Compound & Space group & System & Functional & Remark & Result \\
\hline
BaSrRhO3 & No. 12 & (100) face, film 13.0 angstroms in thickness & MACE-MPA-0 (machine-learned potential) & - & surface energy 0.51 J m-2 \\
YZnSn2 & No. 129 & - & OFR2 & doubtful: it includes the strain energy of another functional's geometry & ΔEf -0.49 eV/atom \\